Simulation summary

[HSE] MgSr₂H₂O₂ [I4/mmm]: calculated least direct gap = 4.63 eV, density = 3.76 g/cm³, energy above competing phases = 60 meV/atom
[r²SCAN] AgRhO2 [P63/mmc]: net moment = 0.00 μB per atom
[HSEsol] Ta₃YLa₂O₁₂ [C2/c] (remark: without LO-TO splitting): top optical phonon = 827 cm⁻¹
[r²SCAN] AlTi₄C₃ [P6₃/mmc], spin-orbit: if heavy: phonon-limited resistivity at 300 K along the best direction in r2SCAN, with any correction for spin-orbit coupling = 12.34 μΩ cm, ratio of the highest to the lowest resistivity by direction in r2SCAN, with any correction for spin-orbit coupling = 4.60, phonon-limited resistivity at 77 K by Ziman's formula in r2SCAN, with any correction for spin-orbit coupling = 0.98 μΩ cm, rise of the phonon-limited resistivity with temperature at 300 K in r2SCAN, with any correction for spin-orbit coupling = 0.464 % per K, Drude lifetime of the electrons at 300 K in r2SCAN, with any correction for spin-orbit coupling = 33.0 fs, plasma energy in r2SCAN, with any correction for spin-orbit coupling = 2.98 eV